Computed values

| Crystal | Symmetry | Case | Functional | Result |
|---|---|---|---|---|
| Sr4SeS3 | C2/m, No. 12 | F at the S position, Wyckoff site 4i, x = 0.25, y = 0, z = 0.75 | hybrid DFT (HSE06) | (1+/0) level relative to the valence band maximum 3.22 eV; (1+/0) level's depth below the conduction band minimum 0.05 eV |
| Ag2Ga2TeSe3 | C2, No. 5 | missing Se atom, 4c site (0.25, 0.23, 0.29), most favorable growth conditions for this defect | r2SCAN+rVV10 with HSE06 band edges | formation energy (E_F = E_g/2) 1.55 eV |
| V3WSe8 | Cm | - | r2SCAN+rVV10 | exfoliation energy 22.3 meV/Å²; exfoliation energy per atom 71 meV per atom; monolayer ionization potential 5.85 eV |
| CaY2O4 | Pnma | (101) surface, ending in O (out of YO) over O, Y (out of YO) and Ca | DFT (r2SCAN) | vertical relaxation of surface oxygen (negative towards the centre of the slab) 0.26 Å |